TiPt₂S₂Se₄ (P3m1), -1.5% (0001) biaxial strain by LDA → density of states within about 0.2 eV of the Fermi level 0.267 states/eV per atom, energy relative to the unstrained cell 4.704 meV/atom, mean in-plane stress, positive in tension -2.691 GPa
AlBN2 (Cm), +0.5% biaxial strain in the (010) plane by SCAN+rVV10 → volume 8.7 Å³ per atom
Lu₄HfZrN₆ (C2/m) by optB88-vdW → calculated band gap 0.00 eV
PtAu₂Cu₉ (P3̄m1) by PBEsol (remark: without LO-TO splitting) → highest zone-center phonon frequency 233 cm⁻¹
BaCaSi₄ (C222₁) by MACE-MPA-0 (machine-learned potential) → volume 23.5 Å³ per atom
Mg₂Hg₂Zn₃Te₇ (R3m) by AM05 → calculated band gap 0.37 eV
RbK₂ReO₄ (I4̄) by PBEsol → formation energy -1.69 eV per atom
Cd3Sn3S2Se4 (P-3m1) by optB88-vdW (remark: doubtful: it includes the strain energy of another functional's geometry) → formation energy -0.53 eV per atom